First-principles data

crystal	case	method	remark	result
gaseous Mo(MeCp)(CO)2(NO)⁻	doublet, anion of: dicarbonyl(methylcyclopentadienyl)(nitrosyl)molybdenum	ωB97X-D3(BJ)	-	shortest Mo-C distance (center to ligand) 1.932 Å; longest Mo-C distance (center to ligand) 2.417 Å; Mo-N distance 1.893 Å; C-Mo-C angle 80 degrees; smallest C-Mo-MeCp angle 125 degrees; largest C-Mo-MeCp angle 127 degrees
gaseous Mo(PhEt)⁻	doublet, anion of: (ethylbenzene)molybdenum	ωB97X-D3(BJ)	-	shortest Mo-C distance (center to ligand) 2.164 Å; longest Mo-C distance (center to ligand) 2.179 Å
gaseous Mo(C2H4)(CO)4	name: tetracarbonyl(ethylene)molybdenum	ωB97X-D3(BJ)	-	shortest Mo-C distance (center to ligand) 1.926 Å; longest Mo-C distance (center to ligand) 2.332 Å; smallest C-Mo-C angle 85 degrees; largest C-Mo-C angle 169 degrees; smallest C-Mo-C2H4 angle 95 degrees; largest C-Mo-C2H4 angle 166 degrees
gaseous MoCp2(NH2)2	name: diamidobis(cyclopentadienyl)molybdenum	ωB97X-D3(BJ)	-	shortest Mo-C distance (center to ligand) 2.273 Å; longest Mo-C distance (center to ligand) 2.399 Å; Mo-N distance (center to ligand) 2.069 Å; Cp-Mo-Cp angle 138 degrees; smallest Cp-Mo-N angle 105 degrees; largest Cp-Mo-N angle 108 degrees
gaseous MoCpMe2⁺	triplet, cation of: (cyclopentadienyl)dimethylmolybdenum	ωB97X-D3(BJ)	a ground state's spin is unsure	shortest Mo-C distance (center to ligand) 2.061 Å; longest Mo-C distance (center to ligand) 2.366 Å; C-Mo-C angle 119 degrees; smallest C-Mo-Cp angle 114 degrees; largest C-Mo-Cp angle 128 degrees
gaseous Mo(cod)⁺	quartet, cation of: (1,5-cyclooctadiene)molybdenum	ωB97X-D3(BJ)	a ground state's spin is unsure	shortest Mo-C distance (center to ligand) 2.090 Å; longest Mo-C distance (center to ligand) 2.369 Å
gaseous Mo(iPrCp)H2	name: dihydrido(isopropylcyclopentadienyl)molybdenum	ωB97X-D3(BJ)	-	shortest Mo-C distance (center to ligand) 2.290 Å; longest Mo-C distance (center to ligand) 2.389 Å; Mo-H distance (center to ligand) 1.750 Å; H-Mo-H angle 94 degrees; H-Mo-iPrCp angle 128 degrees
gaseous MoCp(CO)3	name: tricarbonyl(cyclopentadienyl)molybdenum	ωB97X-D3(BJ)	-	shortest Mo-C distance (center to ligand) 1.971 Å; longest Mo-C distance (center to ligand) 2.369 Å; smallest C-Mo-C angle 84 degrees; largest C-Mo-C angle 99 degrees; smallest C-Mo-Cp angle 119 degrees; largest C-Mo-Cp angle 128 degrees
gaseous Mo(CO)5(PF3)⁻	doublet, anion of: pentacarbonyl(trifluorophosphine)molybdenum	ωB97X-D3(BJ)	-	shortest Mo-C distance (center to ligand) 1.966 Å; longest Mo-C distance (center to ligand) 2.037 Å; Mo-P distance 2.693 Å; smallest C-Mo-C angle 89 degrees; largest C-Mo-C angle 175 degrees; smallest C-Mo-P angle 77 degrees
gaseous MoCp2Me2⁺	doublet, cation of: bis(cyclopentadienyl)dimethylmolybdenum	ωB97X-D3(BJ)	-	shortest Mo-C distance (center to ligand) 2.186 Å; longest Mo-C distance (center to ligand) 2.343 Å; C-Mo-C angle 82 degrees; smallest C-Mo-Cp angle 105 degrees; largest C-Mo-Cp angle 106 degrees; Cp-Mo-Cp angle 139 degrees
gaseous Mo(CO)5(PH3)⁺	doublet, cation of: pentacarbonyl(phosphine)molybdenum	ωB97X-D3(BJ)	-	shortest Mo-C distance (center to ligand) 2.096 Å; longest Mo-C distance (center to ligand) 2.106 Å; Mo-P distance 2.509 Å; smallest C-Mo-C angle 84 degrees; largest C-Mo-C angle 179 degrees; smallest C-Mo-P angle 88 degrees
gaseous MoCpCl2⁺	triplet, cation of: dichloro(cyclopentadienyl)molybdenum	ωB97X-D3(BJ)	-	shortest Mo-C distance (center to ligand) 2.273 Å; longest Mo-C distance (center to ligand) 2.331 Å; Mo-Cl distance (center to ligand) 2.210 Å; Cl-Mo-Cl angle 117 degrees; smallest Cl-Mo-Cp angle 120 degrees; largest Cl-Mo-Cp angle 123 degrees
gaseous MoCpMe(CO)3⁺	doublet, cation of: tricarbonyl(cyclopentadienyl)(methyl)molybdenum	ωB97X-D3(BJ)	-	shortest Mo-C distance (center to ligand) 2.060 Å; longest Mo-C distance (center to ligand) 2.340 Å; smallest C-Mo-C angle 75 degrees; largest C-Mo-C angle 135 degrees; smallest C-Mo-Cp angle 111 degrees; largest C-Mo-Cp angle 115 degrees
gaseous MoCpCl(CO)2	name: dicarbonylchloro(cyclopentadienyl)molybdenum	ωB97X-D3(BJ)	a ground state's spin is unsure	shortest Mo-C distance (center to ligand) 1.960 Å; longest Mo-C distance (center to ligand) 2.392 Å; Mo-Cl distance 2.313 Å; C-Mo-C angle 75 degrees; C-Mo-Cl angle 101 degrees; C-Mo-Cp angle 120 degrees
gaseous Mo(CH2CHCH2)4	-	PBE0-D3(BJ)	-	shortest Mo-C distance (centre to ligand) 2.292 Å; longest Mo-C distance (centre to ligand) 2.356 Å; intrinsic atomic orbital charge on the central Mo 0.91 e; Bader charge on the central Mo 1.39 e